Computed values

HSE run on HfSb2 in I4/mcm, (101) surface, 6.8 Å film finished: density of states within about 0.2 eV of the Fermi level = 0.485 states/eV per atom
GGA-PBEsol run on NbRhNi in Amm2 finished: density of states within about 0.2 eV of the Fermi level = 0.623 states/eV per atom
BEEF-vdW run on Sc5Cu4Al in P4/mmm, (110) surface plane, 9.1 Å film finished: density of states within about 0.2 eV of the Fermi level = 0.966 states/eV per atom
optPBE-vdW run on AuCu3In in Imma, (001) surface plane, 19.1 Å film finished: density of states within about 0.2 eV of the Fermi level = 0.290 states/eV per atom
GGA-PBEsol run on Rh3Co7 in Amm2, (010) surface, 12.8 Å film finished: density of states within about 0.2 eV of the Fermi level = 1.102 states/eV per atom, spin polarisation near the Fermi level = -37.32 %, largest spin moment on one atom = 2.029 μB
GGA-PBEsol run on Y5AuTe4 in I4/m, (001) surface, 6.1 Å film (remark: doubtful) finished: density of states within about 0.2 eV of the Fermi level = 0.722 states/eV per atom
r²SCAN+rVV10 run on Ca2Cu2AsSb in P-6m2 finished: density of states within about 0.2 eV of the Fermi level = 0.135 states/eV per atom
MS1 run on Au4Ag7Sb in C2/m, (110) surface plane, 11.2 Å film finished: density of states within about 0.2 eV of the Fermi level = 0.271 states/eV per atom
vdW-DF run on In2Al in Fddd, (010) surface plane, 4.8 Å film finished: density of states within about 0.2 eV of the Fermi level = 0.580 states/eV per atom
GGA-PBEsol run on BaCa2Mg2Sn2 in R-3m, (10-11) surface plane, 13.0 Å film finished: density of states within about 0.2 eV of the Fermi level = 0.550 states/eV per atom
WC run on MgHf2S4 in C2/m, (001) surface plane, 16.4 Å film finished: density of states within about 0.2 eV of the Fermi level = 0.310 states/eV per atom
optB86b-vdW run on ZrInSeS in R3m, (11-20) surface, 5.4 Å film finished: density of states within about 0.2 eV of the Fermi level = 0.391 states/eV per atom
r²SCAN run on Ca4PtAu in C2/c, (001) surface plane, 5.5 Å film finished: density of states within about 0.2 eV of the Fermi level = 0.635 states/eV per atom
GGA-PBEsol run on UFeAs2 in P4/nmm finished: density of states within about 0.2 eV of the Fermi level = 1.494 states/eV per atom, spin polarisation near the Fermi level = 21.43 %, largest spin moment on one atom = 0.412 μB
HSE run on Ca3PtAl3Sn2 in P-62m, (10-10) surface plane, 12.5 Å film finished: density of states within about 0.2 eV of the Fermi level = 0.367 states/eV per atom
r²SCAN run on Fe5Co3Pd2 in P4/mmm, (101) surface plane, 8.1 Å film finished: density of states within about 0.2 eV of the Fermi level = 0.471 states/eV per atom, spin polarisation near the Fermi level = -44.80 %
HSE run on Ta2WMn, (100) film, about 9 Å thick ({110} on the underlying cubic axes), with Fe for the outermost Mn finished: density of states within about 0.2 eV of the Fermi level = 0.533 states/eV per atom
HSE12s+SOC run on Ti2Mo3Si4 in P2_1/c, (010) surface plane, 13.2 Å film finished: density of states within about 0.2 eV of the Fermi level = 0.450 states/eV per atom
r²SCAN run on SrMg2Ag in Cmcm finished: density of states within about 0.2 eV of the Fermi level = 0.529 states/eV per atom
WC run on HfNiAuAl in P-3m1, (10-10) surface plane, 7.3 Å film finished: density of states within about 0.2 eV of the Fermi level = 0.663 states/eV per atom
DFT-LDA run on Au2Ag in Pnma, (100) surface plane, 11.6 Å film finished: density of states within about 0.2 eV of the Fermi level = 0.326 states/eV per atom
rev-vdW-DF2 run on PtPdTe3S in P3m1, sheet, 1 layer (remark: doubtful: the average over energy may be far from the value at the Fermi level itself, and can even change the other way) finished: density of states within about 0.2 eV of the Fermi level = 0.580 states/eV per atom
DFT-LDA run on iron tetranitride in P-1, (110) surface plane, 7.1 Å film finished: density of states within about 0.2 eV of the Fermi level = 0.604 states/eV per atom, spin polarisation near the Fermi level = -61.32 %, largest spin moment on one atom = 1.951 μB
DFT-LDA run on Mn3Ir in Pm-3m, (111) surface, 8.2 Å film finished: density of states within about 0.2 eV of the Fermi level = 1.345 states/eV per atom
DFT-LDA run on Ba2NiCu in R3m, (11-20) surface plane, 4.3 Å film finished: density of states within about 0.2 eV of the Fermi level = 0.851 states/eV per atom
r²SCAN run on CaMg4Pd2 in P4_2/mnm, (001) surface plane, 11.0 Å film finished: density of states within about 0.2 eV of the Fermi level = 0.473 states/eV per atom
optB88-vdW run on Pt2In3, (0001) film, about 11 Å thick finished: density of states within about 0.2 eV of the Fermi level = 0.358 states/eV per atom
GGA-PBEsol run on RhBi2 in P21/c, (010) surface, 3.4 Å film finished: density of states within about 0.2 eV of the Fermi level = 0.912 states/eV per atom
r²SCAN run on NiAu2Sn4 in C2/m finished: density of states within about 0.2 eV of the Fermi level = 0.361 states/eV per atom
r²SCAN run on orthorhombic ruthenium diboride, (100) surface plane, 10.0 Å film finished: density of states within about 0.2 eV of the Fermi level = 0.267 states/eV per atom
DFT-LDA run on BaIn3Bi in I4mm, (100) surface plane, 7.3 Å film (remark: doubtful: the cells may differ in a second way, such as a distortion that only some of them made, so their differences needn't come from the stated change) finished: density of states within about 0.2 eV of the Fermi level = 0.517 states/eV per atom
r²SCAN run on Sc3GaO in P6_3/mmc, (10-10) surface plane, 10.5 Å film finished: density of states within about 0.2 eV of the Fermi level = 0.971 states/eV per atom